DFT results

GGA-PBE run on Pb1 Se1 Sn1 Te1 (No. 160), at 2 GPa (remark: doubtful: the gap is so narrow that the bands may be crossed or inverted) finished: calculated minimum vertical band gap = 0.045 eV
HSEsol run on AuBr, sheet, +6% uniaxial strain in its plane, at right angles to a shortest lattice vector finished: calculated minimum vertical band gap = 3.047 eV